Calculated properties

We ran LDA (VWN) on NiPt (Pm-3m) (remark: doubtful: it includes the strain energy of another functional's geometry) and found that its structural energy difference relative to the P2 form is 33.73 meV atom⁻¹.